| Crystal | Functional | Remark | Density [g/cm³] |
|---|---|---|---|
| melt-quenched amorphous Zn–Ge–Mg–Ga–O (23.1 at.% Zn, 12.8 at.% Ge, 3.9 at.% Mg, 3 at.% Ga and 57.2 at.% O) | r2SCAN+rVV10 | a learned potential made the glass | 4.98 |
| melt-quenched amorphous Ta–Hf–Al–O (17.3 at.% Ta, 8.5 at.% Hf, 5.7 at.% Al and 68.6 at.% O) | r2SCAN+rVV10 | a learned potential made the glass | 7.58 |